Calculated properties

- low-density amorphous InGaZnO4 (4.75 g/cm³), H atom (neighbours In at 1.88 Å (which has 4 O), In at 1.97 Å (4 O); nearest O at 2.73 and 2.85 Å) at an O vacancy holding one H (charge 0; as H on metal; the missing O was bonded to 3 In; nearest metals In at 2.3 Å, In at 2.3 Å, In at 3.0 Å, Zn at 3.2 Å and Ga at 3.2 Å): DFT (r2SCAN) (remark: not checked against measurements; a learned potential made the glass; this form is never the stable one in HSE06) isotropic part of the ¹H hyperfine tensor 64 MHz, principal ¹H hyperfine coupling constant of least magnitude 62.4 MHz, intermediate-magnitude principal value of the ¹H hyperfine tensor 62.7 MHz, largest-magnitude principal value of the ¹H hyperfine tensor 67.0 MHz
- a-InGaZnO (In:Ga:Zn = 1:2:1), H atom (no metal; nearest O at 2.42 and 2.93 Å; H at 0.748 Å) at an O vacancy with two H 2.4 and 2.7 Å away (charge +1; as H2; the missing O was bonded to 1 In, 1 Ga and 1 Zn; the metals nearest to the vacant site are Ga at 2.0 Å, Zn at 2.0 Å, In at 2.9 Å, Ga at 3.1 Å and Ga at 3.2 Å): DFT (r2SCAN) (remark: not checked against measurements; a learned potential made the glass; this form is never the stable one in HSE06) isotropic part of the ¹H hyperfine tensor 4.6 MHz, principal ¹H hyperfine coupling constant of least magnitude -1.3 MHz, intermediate-magnitude principal value of the ¹H hyperfine tensor 1.7 MHz, largest-magnitude principal value of the ¹H hyperfine tensor 13.4 MHz
- a-InGaZnO (In:Ga:Zn = 3:2:1), H atom (neighbours Ga at 1.57 Å (which has 3 O), Zn at 1.93 Å (4 O); nearest O at 2.43 and 2.63 Å) at an O vacancy with one H 3.4 Å away (charge 0; as H on metal; the missing O was bonded to 1 Ga and 3 Zn; the metals nearest to the vacant site are Zn at 1.7 Å, Ga at 1.8 Å, Zn at 2.0 Å, In at 3.2 Å and Ga at 3.5 Å): DFT (r2SCAN) (remark: not checked against measurements; a learned potential made the glass; this form is never the stable one in HSE06) isotropic part of the ¹H hyperfine tensor 4.7 MHz, principal ¹H hyperfine coupling constant of least magnitude 3.6 MHz, intermediate-magnitude principal value of the ¹H hyperfine tensor 3.9 MHz, largest-magnitude principal value of the ¹H hyperfine tensor 6.7 MHz
- amorphous In-Ga mixed oxide with a molar In-to-Ga ratio of 1:2, H atom (neighbours In at 1.84 Å (which has 4 O), In at 2.05 Å (5 O), Ga at 2.19 Å (3 O); nearest O at 2.64 and 2.72 Å) at an O vacancy holding one H (charge 0; as H on metal; the missing O was bonded to 2 In and 2 Ga; nearest metals Ga at 1.8 Å, In at 2.0 Å, In at 2.3 Å, Ga at 2.5 Å and Ga at 3.7 Å): DFT (r2SCAN) (remark: not checked against measurements; a learned potential made the glass; it may ionize in a larger cell; this form is never the stable one in HSE06) isotropic part of the ¹H hyperfine tensor 75.6 MHz, principal ¹H hyperfine coupling constant of least magnitude 67.5 MHz, intermediate-magnitude principal value of the ¹H hyperfine tensor 69.1 MHz, largest-magnitude principal value of the ¹H hyperfine tensor 90.2 MHz
- a-InGaZnO (In:Ga:Zn = 2:1:3), H atom (neighbours Ga at 1.55 Å (which has 3 O), Zn at 1.98 Å (4 O); nearest O at 2.41 and 2.62 Å) at an O vacancy with one H 2.1 Å away (charge 0; as H on metal; the missing O was bonded to 2 In, 1 Ga and 1 Zn; the metals nearest to the vacant site are In at 1.7 Å, In at 1.8 Å, Ga at 2.5 Å, Zn at 2.6 Å and Zn at 3.2 Å): LAK on r2SCAN geometries (remark: not checked against measurements; a learned potential made the glass; this form is never the stable one in HSE06) isotropic part of the ¹H hyperfine tensor 35 MHz, principal ¹H hyperfine coupling constant of least magnitude 32.7 MHz, intermediate-magnitude principal value of the ¹H hyperfine tensor 33.3 MHz, largest-magnitude principal value of the ¹H hyperfine tensor 39.1 MHz
- a-InGaZnO (In:Ga:Zn = 1:3:6), H atom (neighbours Ga at 1.55 Å (which has 3 O); nearest O at 2.40 and 2.58 Å) at an O vacancy holding one H (charge 0; as H on metal; the missing O was bonded to 2 Ga and 1 Zn; nearest metals Ga at 1.7 Å, Zn at 2.0 Å, Ga at 2.3 Å, Zn at 3.2 Å and Ga at 3.3 Å): LAK on r2SCAN geometries (remark: not checked against measurements; a learned potential made the glass; this form is never the stable one in HSE06) isotropic part of the ¹H hyperfine tensor 3.1 MHz, principal ¹H hyperfine coupling constant of least magnitude 2.0 MHz, intermediate-magnitude principal value of the ¹H hyperfine tensor 2.2 MHz, largest-magnitude principal value of the ¹H hyperfine tensor 5.1 MHz
- amorphous Ga-Zn mixed oxide with a molar Ga-to-Zn ratio of 5:1, H atom (neighbours Ga at 1.71 Å (which has 4 O), Zn at 1.74 Å (3 O); nearest O at 2.61 and 2.64 Å) at an O vacancy holding one H (charge 0; as H on metal; the missing O was bonded to 2 Ga and 1 Zn; nearest metals Ga at 1.8 Å, Zn at 2.0 Å, Ga at 2.2 Å, Ga at 2.6 Å and Ga at 2.8 Å): LAK on r2SCAN geometries (remark: not checked against measurements; a learned potential made the glass; it may ionize in a larger cell; this form is never the stable one in HSE06) isotropic part of the ¹H hyperfine tensor 99 MHz, principal ¹H hyperfine coupling constant of least magnitude 94.0 MHz, intermediate-magnitude principal value of the ¹H hyperfine tensor 95.0 MHz, largest-magnitude principal value of the ¹H hyperfine tensor 108 MHz
- a-InGaZnO (In:Ga:Zn = 1:4:1), H atom (nearest O at 0.966 and 2.48 Å; its O has Ga at 1.94 Å (which has 6 O), In at 2.28 Å (6 O)) at an O vacancy with one H 3.0 Å away (charge 0; as a hydroxyl; the missing O was bonded to 1 In and 2 Ga; the metals nearest to the vacant site are Ga at 1.4 Å, In at 1.7 Å, Ga at 1.7 Å, Ga at 3.3 Å and Ga at 3.4 Å): HSE06 on r2SCAN geometries (remark: not checked against measurements; a learned potential made the glass; it may ionize in a larger cell) isotropic part of the ¹H hyperfine tensor -0.2 MHz, principal ¹H hyperfine coupling constant of least magnitude -0.8 MHz, intermediate-magnitude principal value of the ¹H hyperfine tensor -1.8 MHz, largest-magnitude principal value of the ¹H hyperfine tensor 2.0 MHz
- amorphous In-Zn oxide (In:Zn = 1:3), H atom (neighbours Zn at 1.62 Å (which has 3 O), In at 1.97 Å (6 O); nearest O at 2.52 and 2.67 Å) at an O vacancy holding one H (charge 0; as H on metal; the missing O was bonded to 2 In and 2 Zn; nearest metals In at 2.0 Å, Zn at 2.1 Å, Zn at 2.3 Å, In at 2.6 Å and Zn at 2.7 Å): DFT (r2SCAN) (remark: not checked against measurements; a learned potential made the glass; it may ionize in a larger cell; this form is never the stable one in HSE06) isotropic part of the ¹H hyperfine tensor 14.7 MHz, principal ¹H hyperfine coupling constant of least magnitude 13.8 MHz, intermediate-magnitude principal value of the ¹H hyperfine tensor 14.3 MHz, largest-magnitude principal value of the ¹H hyperfine tensor 16.1 MHz
- amorphous Ga2O3, H atom (neighbours Ga at 1.56 Å (which has 2 O); nearest O at 2.41 and 2.59 Å) at an O vacancy with one H 2.1 Å away (charge 0; as H on metal; the missing O was bonded to 3 Ga; the metals nearest to the vacant site are Ga at 1.1 Å, Ga at 1.8 Å, Ga at 3.0 Å, Ga at 3.5 Å and Ga at 3.7 Å): LAK on r2SCAN geometries (remark: not checked against measurements; a learned potential made the glass; this form is never the stable one in HSE06) isotropic part of the ¹H hyperfine tensor 303 MHz, principal ¹H hyperfine coupling constant of least magnitude 300 MHz, intermediate-magnitude principal value of the ¹H hyperfine tensor 304 MHz, largest-magnitude principal value of the ¹H hyperfine tensor 306 MHz
- amorphous In-Zn mixed oxide with a molar In-to-Zn ratio of 2:1, H that isn't a hydroxyl's at an O vacancy holding one H (charge 0; with one electron trapped on metals): DFT (r2SCAN) (remark: not checked against measurements; a learned potential made the glass; such forms are almost never the stable ones; most sites may ionize in a larger cell; some sites aren't minima in HSE06; some sites ionize in HSE06; some sites have a separate and much higher structure than the next lower charge's) mean ¹H Fermi contact hyperfine coupling across 11 sites 87 MHz, isotropic part of the hydrogen-1 hyperfine tensor (lowest of 11 sites) 30 MHz, highest ¹H isotropic hyperfine coupling A_iso among 11 sites 229 MHz, 1σ scatter of the ¹H Fermi contact coupling over 11 sites 69 MHz, a_iso(¹H), mean of 4 sites with 2 In bonded 120 MHz, Fermi contact term for ¹H, mean over the 3 sites bonded to 1 In and 2 Zn 47 MHz
- amorphous Ga-Zn mixed oxide with a molar Ga-to-Zn ratio of 1:1, H that isn't a hydroxyl's at an O vacancy holding one H (charge 0; with one electron trapped on metals): LAK on r2SCAN geometries (remark: not checked against measurements; a learned potential made the glass; such forms are almost never the stable ones; some sites may ionize in a larger cell; some sites aren't minima in HSE06) mean ¹H Fermi contact hyperfine coupling across 33 sites 61 MHz, isotropic part of the hydrogen-1 hyperfine tensor (lowest of 33 sites) -57 MHz, highest ¹H isotropic hyperfine coupling A_iso among 33 sites 250 MHz, 1σ scatter of the ¹H Fermi contact coupling over 33 sites 64 MHz, a_iso(¹H), mean of 3 sites with 1 Ga bonded 68 MHz, a_iso(¹H), mean of 9 sites with 2 Ga bonded 55 MHz